First-principles data

## NaGeSbO5 (space group Pna21)
r²SCAN results
c-axis electron effective mass: 0.37 mₑ
m_e*[100]: 0.41 mₑ
m_e* along b: 0.42 mₑ

## TeSe2 (space group P1)
r²SCAN+rVV10 results
hole eff. mass (25° from [110]): 0.40 mₑ
hole eff. mass (4° from [011]): 1.8 mₑ
hole eff. mass (21° from [1−10]): 2.0 mₑ

## ZrMn2BC (space group Cmcm)
r²SCAN results
average QTAIM charge of Zr: 1.91 e
average QTAIM charge of Mn: 0.45 e
average QTAIM charge of B: -1.09 e
average QTAIM charge of C: -1.72 e

## Ni4Pt3 (space group I4/mmm)
r²SCAN results
magnetization M: 0.56 μ_B/atom

## SrRhPdAl5 (space group Imm2)
r²SCAN results
C11: 123 GPa
C12: 56.7 GPa
C13: 48.8 GPa
C22: 155 GPa
C23: 60.3 GPa
C33: 118 GPa

## W2TeSeS2 (space group P3m1)
r²SCAN+rVV10 results
number of electrons in occupied 5d states per W atom: 5.0
band center ε_5d − E_VBM of occupied W states: -3.83 eV
number of electrons in occupied 5s states per Te atom: 1.8
band center ε_5s − E_VBM of occupied Te states: -11.59 eV
number of electrons in occupied 5p states per Te atom: 4.1
band center ε_5p − E_VBM of occupied Te states: -3.65 eV

## BaNd2MnS5 (space group I4/mcm)
r²SCAN results
C11: 104 GPa
C12: 47.7 GPa
C13: 38.5 GPa
C33: 111 GPa
C44: 30.9 GPa
C66: 40.0 GPa

## Mg2In3Ga (space group Pmm2)
r²SCAN results
color coordinate L*: 94
color coordinate a*: 1
CIELAB yellow-blue coordinate b*: 2
chroma in the CIE L*a*b* colour space: 2

## MgFeNpO6 (space group P-31c)
r²SCAN+U results
number of electrons in occupied 3d states per Fe atom: 5.6
band center ε_3d − E_VBM of occupied Fe states: -5.98 eV
number of electrons in occupied 6d states per Np atom: 1.7
band center ε_6d − E_VBM of occupied Np states: -3.79 eV
number of electrons in occupied 5f states per Np atom: 3.5
band center ε_5f − E_VBM of occupied Np states: -2.18 eV

## C20H18Fe3N4O18 (space group P-1)
HSE06 results
calculated smallest direct band-gap energy E_g,dir: 1.77 eV

## CsBeF3 (space group Pnma)
HSE06 results
calculated smallest direct band-gap energy E_g,dir: 8.99 eV
calculated SOC-corrected band gap: 8.91 eV

## Ba2FeV2O9 (space group P21/m)
r²SCAN+U results
shear modulus G: 25.8 GPa
modulus of elasticity: 67.1 GPa
Poisson ratio: 0.30
density ρ: 4.58 g/cm3
incompressibility K: 50.6 GPa
universal elastic anisotropy index: 1.1

## NaSn2As2 (space group R-3m)
r²SCAN+rVV10 results
C11: 82.9 GPa
C12: 50.0 GPa
C13: 17.1 GPa
C33: 56.8 GPa
C44: 8.0 GPa
C14: 11.8 GPa

## PdGeSe4 (space group P2/m)
r²SCAN+rVV10 results
C46: -1.3 GPa

## K2W3O9(TeO3) (space group P21/c)
r²SCAN results
formation energy from the elements: -2.16 eV/atom

## Ta2O5 (space group Pbam)
r²SCAN results
shear modulus G: 22.1 GPa
modulus of elasticity: 50.1 GPa
Poisson ratio: 0.13
density ρ: 6.06 g/cm3
incompressibility K: 21.4 GPa
universal elastic anisotropy index: 10
experimental value: Ta2O5 (phase not stated): shear modulus 58 GPa (effective C44 of textured sputtered film, surface acoustic waves), Young's modulus 119 GPa (film, e-beam deposited on Co-Cr substrate), Poisson's ratio 0.29 (film), density 8.2 g/cm³ (given as specific gravity)